Formula	Case	Method	Proportion of C 2p character in the extra electron's orbital at the rearranged anion geometry [%]	Proportion of Rh 4d character in the extra electron's orbital at the rearranged anion geometry [%]	rms radius of the added electron's orbital after rearrangement of the anion [angstrom]
gaseous Rh(allyl)3	name: tris(allyl)rhodium	ωB97M-V//ωB97X-D3(BJ)	54	37	2.2